Calculations on chromium disulfide (CrS2) (space group P-3m1) with r2SCAN+rVV10 yield a formation energy of -0.76 eV atom⁻¹.
Calculations on 2H-NbSe2 (space group P63/mmc) with r2SCAN+rVV10 yield a formation energy of -1.01 eV atom⁻¹.